- BaYCuNiO5 in P4mm, no. 99: r²SCAN calculated band-gap energy 0.00 eV